First-principles data

Q: What does r²SCAN give for intermetallic SrCaZn [P4/mmm]?
A: The reflectivity at 450 nm is 56 %, the reflectivity at 550 nm is 73 %, the reflectivity at 633 nm is 73 % and the reflectivity at 650 nm is 72 %.

Q: What does r²SCAN+rVV10 give for intermetallic Ca2YHfBi4 [P2/m]?
A: The reflectivity at 450 nm is 31 %, the reflectivity at 550 nm is 34 %, the reflectivity at 633 nm is 42 % and the reflectivity at 650 nm is 44 %.

Q: What does r²SCAN+rVV10 give for the yttrium tin telluride Y4SnTe3 [Cmmm]?
A: The reflectivity at 450 nm is 30 %, the reflectivity at 550 nm is 34 %, the reflectivity at 633 nm is 32 % and the reflectivity at 650 nm is 32 %.

Q: What does r²SCAN give for the strontium nickel arsenide SrNiAs [I4_1md]?
A: The reflectivity at 450 nm is 34 %, the reflectivity at 550 nm is 44 %, the reflectivity at 633 nm is 52 % and the reflectivity at 650 nm is 53 %.

Q: What does r²SCAN give for intermetallic Y2MgCu4Ga3 [P-4m2]?
A: The reflectivity at 450 nm is 38 %, the reflectivity at 550 nm is 51 %, the reflectivity at 633 nm is 72 % and the reflectivity at 650 nm is 74 %.

Q: What does r²SCAN give for padmaite (BiPdSe)?
A: The reflectivity at 450 nm is 51 %, the reflectivity at 550 nm is 49 %, the reflectivity at 633 nm is 51 % and the reflectivity at 650 nm is 52 %.

Q: What does r²SCAN give for BaPd2Si [Pnma]?
A: The reflectivity at 450 nm is 38 %, the reflectivity at 550 nm is 45 %, the reflectivity at 633 nm is 52 % and the reflectivity at 650 nm is 53 %.

Task: estimate the r²SCAN result for Ti6GeSb2 [P-62m].
Answer: reflectivity at 450 nm 43 %, reflectivity at 550 nm 44 %, reflectivity at 633 nm 55 % and reflectivity at 650 nm 57 %

Task: estimate the r²SCAN result for Ho2RhSi3 [P63/mmc].
Answer: reflectivity at 450 nm 46 %, reflectivity at 550 nm 50 %, reflectivity at 633 nm 52 % and reflectivity at 650 nm 52 %

Task: estimate the r²SCAN result for Ti6BN3 [P2_1/m].
Answer: reflectivity at 450 nm 48 %, reflectivity at 550 nm 48 %, reflectivity at 633 nm 50 % and reflectivity at 650 nm 50 %

Q: What does r²SCAN give for Zn2Ga3Al7 [P2/m]?
A: The reflectivity at 450 nm is 90 %, the reflectivity at 550 nm is 90 %, the reflectivity at 633 nm is 89 % and the reflectivity at 650 nm is 89 %.

Q: What does r²SCAN give for YNi4Al [F-43m]?
A: The reflectivity at 450 nm is 47 %, the reflectivity at 550 nm is 47 %, the reflectivity at 633 nm is 60 % and the reflectivity at 650 nm is 62 %.

Task: estimate the r²SCAN result for Sr2Pt4Ge3Sb [P-4m2].
Answer: reflectivity at 450 nm 49 %, reflectivity at 550 nm 54 %, reflectivity at 633 nm 61 % and reflectivity at 650 nm 63 %

Q: What does r²SCAN give for intermetallic Ti6FePd [C2/m]?
A: The reflectivity at 450 nm is 57 %, the reflectivity at 550 nm is 57 %, the reflectivity at 633 nm is 59 % and the reflectivity at 650 nm is 60 %.

Q: What does r²SCAN give for CaGa2Si2 [P-3m1]?
A: The reflectivity at 450 nm is 56 %, the reflectivity at 550 nm is 47 %, the reflectivity at 633 nm is 49 % and the reflectivity at 650 nm is 49 %.

Q: What does r²SCAN give for the calcium gold silicide CaAuSi [Pnma]?
A: The reflectivity at 450 nm is 49 %, the reflectivity at 550 nm is 41 %, the reflectivity at 633 nm is 39 % and the reflectivity at 650 nm is 40 %.